Compound & Space group & Functional & ΔH_f [eV per atom] \\
\hline
Zr2BiAs & R-3m & r2SCAN+rVV10 & -0.88 \\